Computed values

Ba2TiVO6 (I4/mmm) was studied in r²SCAN+U, where its C11 equals 319 GPa, its C12 equals 64.9 GPa, its C13 equals 100 GPa, its C33 equals 310 GPa, its C44 equals 123 GPa and its C66 equals 95.3 GPa.
Within DFT (r2SCAN), Co2Ni9Pd (P4/mmm, #123) is found to have a C11 of 289 GPa, a C12 of 159 GPa, a C13 of 178 GPa, a C33 of 292 GPa, a C44 of 139 GPa and a C66 of 116 GPa.
BaGaAl3 (I4mm, #107) was studied in DFT (r2SCAN), where its C11 equals 103 GPa, its C12 equals 26.3 GPa, its C13 equals 32.9 GPa, its C33 equals 110 GPa, its C44 equals 43.6 GPa and its C66 equals 42.9 GPa.
tinaksite (K2NaCa2TiSi7O19(OH)) was studied in DFT (r2SCAN), where its C11 equals 195 GPa, its C12 equals 38.0 GPa, its C13 equals 35.9 GPa, its C22 equals 113 GPa, its C23 equals 33.7 GPa and its C33 equals 119 GPa.
Within r²SCAN+rVV10, Ca2SnGeSe4 (P2/m, #10) is found to have a C46 of 17.5 GPa.
Ta2Fe3Pt4 (C2/m) was studied in DFT (r2SCAN), where its C44 equals 125 GPa, its C55 equals 80.7 GPa, its C66 equals 132 GPa, its C15 equals -0.3 GPa, its C25 equals 6.1 GPa and its C35 equals -38.2 GPa.
Within DFT (r2SCAN), Ca2CoRhSn4 (Amm2, #38) is found to have a C44 of 36.9 GPa, a C55 of 40.2 GPa and a C66 of 68.1 GPa.
CuZn13 (C2/m, #12) was studied in DFT (r2SCAN), where its C44 equals 22.8 GPa, its C55 equals 29.2 GPa, its C66 equals 18.8 GPa, its C15 equals 0.6 GPa, its C25 equals -1.5 GPa and its C35 equals 12.2 GPa.
Within DFT (r2SCAN), BaSrGaAl (Amm2, #38) is found to have a C44 of 16.7 GPa, a C55 of 6.4 GPa and a C66 of 21.5 GPa.
ZnTa4Te4Se4 (F-43m, #216) was studied in r²SCAN+rVV10, where its C11 equals 106 GPa, its C12 equals 49.3 GPa and its C44 equals 43.9 GPa.
MgPdPtCu (F-43m) was studied in DFT (r2SCAN), where its C11 equals 184 GPa, its C12 equals 138 GPa and its C44 equals 93.9 GPa.
Sc4GePTe2 (P2/m, #10) was studied in DFT (r2SCAN), where its C11 equals 146 GPa, its C12 equals 40.1 GPa, its C13 equals 49.3 GPa, its C22 equals 146 GPa, its C23 equals 50.0 GPa and its C33 equals 133 GPa.